Calculations on SrPtSn in No. 12 with DFT (r2SCAN) yield a plasma frequency of 3.63 eV, a rms Fermi velocity of 5.76 ×10⁵ m/s, a resistivity times mean free path of 23.1 ×10⁻¹⁶ Ω m², a lowest plasma frequency of 2.38 eV, a highest plasma frequency of 4.62 eV and a resistivity times mean free path along best axis of 14.4 ×10⁻¹⁶ Ω m².

With DFT (r2SCAN), we obtain for Sr3Pd3Ga in No. 12 a plasma frequency of 2.67 eV, a rms Fermi velocity of 4.02 ×10⁵ m/s, a resistivity times mean free path of 30.9 ×10⁻¹⁶ Ω m², a lowest plasma frequency of 1.97 eV, a highest plasma frequency of 3.09 eV and a resistivity times mean free path along best axis of 24.5 ×10⁻¹⁶ Ω m².

Calculations on Sc6Fe2Sn in No. 71 with DFT (r2SCAN) yield a plasma frequency of 1.62 eV, a rms Fermi velocity of 1.68 ×10⁵ m/s, a resistivity times mean free path of 35.3 ×10⁻¹⁶ Ω m², a lowest plasma frequency of 1.20 eV, a highest plasma frequency of 2.02 eV and a resistivity times mean free path along best axis of 23.1 ×10⁻¹⁶ Ω m².

Calculations on Mg3RhCu2 in No. 123 with DFT (r2SCAN) yield a plasma frequency of 6.46 eV, a rms Fermi velocity of 8.82 ×10⁵ m/s, a resistivity times mean free path of 10.8 ×10⁻¹⁶ Ω m², a lowest plasma frequency of 6.21 eV, a highest plasma frequency of 6.93 eV and a resistivity times mean free path along best axis of 9.88 ×10⁻¹⁶ Ω m².

With DFT (r2SCAN), we obtain for YPdPtAl in P-3m1 a plasma frequency of 4.74 eV, a rms Fermi velocity of 5.59 ×10⁵ m/s, a resistivity times mean free path of 13.5 ×10⁻¹⁶ Ω m², a lowest plasma frequency of 3.59 eV, a highest plasma frequency of 5.21 eV and a resistivity times mean free path along best axis of 11.6 ×10⁻¹⁶ Ω m².

Calculations on Y2Ir3Si5 in No. 72 with DFT (r2SCAN) yield a plasma frequency of 2.53 eV, a rms Fermi velocity of 3.47 ×10⁵ m/s, a resistivity times mean free path of 29.6 ×10⁻¹⁶ Ω m², a lowest plasma frequency of 2.27 eV, a highest plasma frequency of 2.94 eV and a resistivity times mean free path along best axis of 23.7 ×10⁻¹⁶ Ω m².

Calculations on YMgInAl in Pmmm with DFT (r2SCAN) yield a plasma frequency of 5.03 eV, a rms Fermi velocity of 8.62 ×10⁵ m/s, a resistivity times mean free path of 17.5 ×10⁻¹⁶ Ω m², a lowest plasma frequency of 4.89 eV, a highest plasma frequency of 5.11 eV and a resistivity times mean free path along best axis of 16.9 ×10⁻¹⁶ Ω m².

With DFT (r2SCAN), we obtain for Mg6Ag3Zn in No. 11 a plasma frequency of 6.41 eV, a rms Fermi velocity of 10.5 ×10⁵ m/s, a resistivity times mean free path of 13.2 ×10⁻¹⁶ Ω m², a lowest plasma frequency of 5.94 eV, a highest plasma frequency of 6.86 eV and a resistivity times mean free path along best axis of 11.6 ×10⁻¹⁶ Ω m².

With DFT (r2SCAN), we obtain for V2Ni5Pt5 in No. 12 a plasma frequency of 2.72 eV, a rms Fermi velocity of 2.00 ×10⁵ m/s, a resistivity times mean free path of 15.4 ×10⁻¹⁶ Ω m², a lowest plasma frequency of 2.52 eV, a highest plasma frequency of 2.98 eV and a resistivity times mean free path along best axis of 12.6 ×10⁻¹⁶ Ω m².

With DFT (r2SCAN), we obtain for Hf2PdZn3 in No. 191 a plasma frequency of 3.96 eV, a rms Fermi velocity of 3.95 ×10⁵ m/s, a resistivity times mean free path of 13.7 ×10⁻¹⁶ Ω m², a lowest plasma frequency of 3.19 eV, a highest plasma frequency of 5.17 eV and a resistivity times mean free path along best axis of 8.09 ×10⁻¹⁶ Ω m².

With DFT (r2SCAN), we obtain for Cu2PtAl in No. 119 a plasma frequency of 7.10 eV, a rms Fermi velocity of 8.95 ×10⁵ m/s, a resistivity times mean free path of 9.19 ×10⁻¹⁶ Ω m², a lowest plasma frequency of 6.27 eV, a highest plasma frequency of 8.52 eV and a resistivity times mean free path along best axis of 6.82 ×10⁻¹⁶ Ω m².

Calculations on Nb5VIr2 in P-4m2 with DFT (r2SCAN) yield a plasma frequency of 3.96 eV, a rms Fermi velocity of 4.21 ×10⁵ m/s, a resistivity times mean free path of 14.1 ×10⁻¹⁶ Ω m², a lowest plasma frequency of 3.82 eV, a highest plasma frequency of 4.03 eV and a resistivity times mean free path along best axis of 13.7 ×10⁻¹⁶ Ω m².

With DFT (r2SCAN), we obtain for La2AgAl6Si4 in No. 166 a plasma frequency of 3.77 eV, a rms Fermi velocity of 6.60 ×10⁵ m/s, a resistivity times mean free path of 23.7 ×10⁻¹⁶ Ω m², a lowest plasma frequency of 1.63 eV, a highest plasma frequency of 4.48 eV and a resistivity times mean free path along best axis of 17.0 ×10⁻¹⁶ Ω m².

With DFT (r2SCAN), we obtain for MgNiGe2 in No. 63 a plasma frequency of 5.25 eV, a rms Fermi velocity of 7.25 ×10⁵ m/s, a resistivity times mean free path of 13.9 ×10⁻¹⁶ Ω m², a lowest plasma frequency of 4.79 eV, a highest plasma frequency of 5.54 eV and a resistivity times mean free path along best axis of 12.3 ×10⁻¹⁶ Ω m².

With DFT (r2SCAN), we obtain for LaTa2Ru3 in P4/mmm a plasma frequency of 4.50 eV, a rms Fermi velocity of 4.75 ×10⁵ m/s, a resistivity times mean free path of 12.8 ×10⁻¹⁶ Ω m², a lowest plasma frequency of 4.14 eV, a highest plasma frequency of 4.67 eV and a resistivity times mean free path along best axis of 12.5 ×10⁻¹⁶ Ω m².

Calculations on La2PdZn3 in Fmmm with DFT (r2SCAN) yield a plasma frequency of 3.66 eV, a rms Fermi velocity of 3.74 ×10⁵ m/s, a resistivity times mean free path of 15.7 ×10⁻¹⁶ Ω m², a lowest plasma frequency of 3.17 eV, a highest plasma frequency of 3.89 eV and a resistivity times mean free path along best axis of 13.7 ×10⁻¹⁶ Ω m².

With DFT (r2SCAN), we obtain for RuPdZnSn in No. 47 a plasma frequency of 4.77 eV, a rms Fermi velocity of 5.95 ×10⁵ m/s, a resistivity times mean free path of 14.8 ×10⁻¹⁶ Ω m², a lowest plasma frequency of 4.51 eV, a highest plasma frequency of 5.18 eV and a resistivity times mean free path along best axis of 14.2 ×10⁻¹⁶ Ω m².

Calculations on TaNbNiRh in No. 99 with DFT (r2SCAN) yield a plasma frequency of 4.02 eV, a rms Fermi velocity of 4.21 ×10⁵ m/s, a resistivity times mean free path of 13.7 ×10⁻¹⁶ Ω m², a lowest plasma frequency of 3.35 eV, a highest plasma frequency of 4.31 eV and a resistivity times mean free path along best axis of 11.8 ×10⁻¹⁶ Ω m².

With DFT (r2SCAN), we obtain for YRh2In in No. 123 a plasma frequency of 2.73 eV, a rms Fermi velocity of 5.86 ×10⁵ m/s, a resistivity times mean free path of 40.9 ×10⁻¹⁶ Ω m², a lowest plasma frequency of 2.50 eV, a highest plasma frequency of 3.13 eV and a resistivity times mean free path along best axis of 29.0 ×10⁻¹⁶ Ω m².

With DFT (r2SCAN), we obtain for CeRh2Si in Cmcm a plasma frequency of 2.51 eV, a rms Fermi velocity of 1.96 ×10⁵ m/s, a resistivity times mean free path of 21.7 ×10⁻¹⁶ Ω m², a lowest plasma frequency of 2.07 eV, a highest plasma frequency of 2.83 eV and a resistivity times mean free path along best axis of 18.8 ×10⁻¹⁶ Ω m².

With DFT (r2SCAN), we obtain for La8Pd5Au in I-4 a plasma frequency of 1.57 eV, a rms Fermi velocity of 1.61 ×10⁵ m/s, a resistivity times mean free path of 36.2 ×10⁻¹⁶ Ω m², a lowest plasma frequency of 1.56 eV, a highest plasma frequency of 1.57 eV and a resistivity times mean free path along best axis of 35.4 ×10⁻¹⁶ Ω m².

Calculations on YRu4Sn6 in No. 121 with DFT (r2SCAN) yield a plasma frequency of 1.46 eV, a rms Fermi velocity of 1.61 ×10⁵ m/s, a resistivity times mean free path of 39.6 ×10⁻¹⁶ Ω m², a lowest plasma frequency of 1.43 eV, a highest plasma frequency of 1.53 eV and a resistivity times mean free path along best axis of 34.2 ×10⁻¹⁶ Ω m².

Calculations on Pa8ZrS17 in No. 12 with DFT (r2SCAN) yield a plasma frequency of 0.70 eV, a rms Fermi velocity of 0.81 ×10⁵ m/s, a resistivity times mean free path of 87.0 ×10⁻¹⁶ Ω m², a lowest plasma frequency of 0.57 eV, a highest plasma frequency of 0.79 eV and a resistivity times mean free path along best axis of 74.1 ×10⁻¹⁶ Ω m².

With DFT (r2SCAN), we obtain for Sc3S4 in No. 139 a plasma frequency of 3.65 eV, a rms Fermi velocity of 6.17 ×10⁵ m/s, a resistivity times mean free path of 23.1 ×10⁻¹⁶ Ω m², a lowest plasma frequency of 3.14 eV, a highest plasma frequency of 3.88 eV and a resistivity times mean free path along best axis of 21.3 ×10⁻¹⁶ Ω m².